Simulation summary

PBE run on tetragonal Ga₆LaPd (P4/mmm, no. 123), (110) biaxial strain, ε∥ = -3.6%, ε⊥ = 0 (remark: doubtful) finished: strain energy Es = 31.86 meV per atom